When Hg5O4Br2 in Ibam, no. 72 is calculated with r²SCAN, the calculated density is 9.26 g/cm³, the decomposition energy (negative if stable) is -4 meV per atom and the cohesive energy is 1.94 eV atom⁻¹.

When Mn7SiO12 in I41/acd is calculated with r2SCAN+U, the calculated density is 4.77 g/cm³ and the decomposition energy (negative if stable) is -27 meV per atom. Experiment gives Mn7SiO12 (I41/acd) a density of 4.8 g/cm³ (braunite).

We ran r²SCAN on TaZn2Ga in P4/mmm and found that its calculated density is 10.67 g/cm³, its decomposition energy (negative if stable) is -4 meV per atom, its cohesive energy is 3.62 eV atom⁻¹ and its D(EF) is 0.18 per eV per atom.

We ran r2SCAN+rVV10 on Cu3AsSe4 in I-42m and found that its calculated density is 5.72 g/cm³, its decomposition energy (negative if stable) is -6 meV per atom, its cohesive energy is 3.46 eV atom⁻¹ and its D(EF) is 0.23 per eV per atom. In the lab, it shows a density of 5.61 g/cm³.

We ran r²SCAN on chalcopyrite cadmium germanium phosphide and found that its calculated density is 4.57 g/cm³, its decomposition energy (negative if stable) is -18 meV per atom and its cohesive energy is 3.10 eV atom⁻¹. When it is measured, the density is 4.618 g/cm³ (chalcopyrite, X-ray).

We ran r²SCAN on HfZrC2 in P4/mmm, no. 123 and found that its calculated density is 9.54 g/cm³, its decomposition energy (negative if stable) is 5 meV per atom, its cohesive energy is 7.86 eV atom⁻¹ and its D(EF) is 0.12 per eV per atom.

When MnPd19 in P4/mmm is calculated with r²SCAN, the calculated density is 11.54 g/cm³, the decomposition energy (negative if stable) is 2 meV per atom, the cohesive energy is 4.13 eV atom⁻¹ and the D(EF) is 1.27 per eV per atom.

When Li2CuSb in F-43m is calculated with PBEsol, the calculated density is 5.43 g/cm³ and the decomposition energy (negative if stable) is 23 meV per atom.

We ran r²SCAN on CaGa2N2 in R-3m, no. 166 and found that its calculated density is 5.22 g/cm³, its decomposition energy (negative if stable) is 15 meV per atom and its cohesive energy is 4.23 eV atom⁻¹.

When Cs2PdBi2 in Cmcm, no. 63 is calculated with r2SCAN+rVV10, the calculated density is 6.58 g/cm³, the decomposition energy (negative if stable) is -38 meV per atom and the cohesive energy is 2.73 eV atom⁻¹.

When BiP5 in P21, no. 4 is calculated with r²SCAN, the calculated density is 4.48 g/cm³ and the cohesive energy is 3.17 eV atom⁻¹.

We ran r²SCAN on SrMg3SnN4 in Cm, no. 8 and found that its calculated density is 4.38 g/cm³, its decomposition energy (negative if stable) is 34 meV per atom and its cohesive energy is 4.00 eV atom⁻¹.

When Sr2ScGaO5 in Ima2 is calculated with r2SCAN+rVV10, the calculated density is 4.86 g/cm³, the decomposition energy (negative if stable) is -27 meV per atom and the cohesive energy is 5.95 eV atom⁻¹.

When HgCd2Se2S in Cmc21, no. 36 is calculated with r2SCAN+rVV10, the calculated density is 6.21 g/cm³, the decomposition energy (negative if stable) is 29 meV per atom and the cohesive energy is 2.54 eV atom⁻¹.

When Dy2CO in C2/c, no. 15 is calculated with r²SCAN, the calculated density is 9.67 g/cm³, the decomposition energy (negative if stable) is -32 meV per atom and the D(EF) is 0.08 per eV per atom.

We ran r2SCAN+rVV10 on Y6Ir5 in C2/m and found that its calculated density is 10.06 g/cm³, its decomposition energy (negative if stable) is 97 meV per atom, its cohesive energy is 6.56 eV atom⁻¹ and its D(EF) is 0.449 per eV per atom.

We ran r²SCAN on Fe5Ge2 in C2/m, no. 12 and found that its calculated density is 8.06 g/cm³, its decomposition energy (negative if stable) is 59 meV per atom, its cohesive energy is 4.45 eV atom⁻¹ and its D(EF) is 0.52 per eV per atom.

We ran r²SCAN on α-Sr2CrO4 and found that its calculated density is 5.38 g/cm³, its decomposition energy (negative if stable) is -11 meV per atom, its cohesive energy is 5.43 eV atom⁻¹ and its D(EF) is 0.22 per eV per atom.

We ran r²SCAN on Mg4ZnO5 in C2/m, no. 12 and found that its calculated density is 4.30 g/cm³, its decomposition energy (negative if stable) is 18 meV per atom and its cohesive energy is 4.94 eV atom⁻¹.

We ran r2SCAN+rVV10 on Zr2ZnIn3 in I-4m2, no. 119 and found that its calculated density is 7.96 g/cm³, its decomposition energy (negative if stable) is 11 meV per atom, its cohesive energy is 4.00 eV atom⁻¹ and its D(EF) is 0.33 per eV per atom.

When Sr3Ge4O12 in Im-3m, no. 229 is calculated with r²SCAN, the calculated density is 5.72 g/cm³, the decomposition energy (negative if stable) is 239 meV per atom, the cohesive energy is 4.94 eV atom⁻¹ and the D(EF) is 0.34 per eV per atom.

When Ba2GaGeN in P21/m is calculated with r²SCAN, the calculated density is 5.29 g/cm³, the decomposition energy (negative if stable) is -46 meV per atom and the cohesive energy is 3.87 eV atom⁻¹.

When Fe3Si (triiron silicide) in P4/mmm, no. 123 is calculated with r²SCAN, the calculated density is 7.07 g/cm³, the decomposition energy (negative if stable) is 78 meV per atom, the cohesive energy is 4.81 eV atom⁻¹ and the D(EF) is 0.49 per eV per atom. Measurements on Fe3Si (Fm-3m) find a density of 7.191 g/cm³ (single crystal, 293 K).

We ran r2SCAN+rVV10 on Zr3ZnN in Cmcm, no. 63 and found that its calculated density is 6.91 g/cm³, its decomposition energy (negative if stable) is -54 meV per atom, its cohesive energy is 5.93 eV atom⁻¹ and its D(EF) is 0.67 per eV per atom.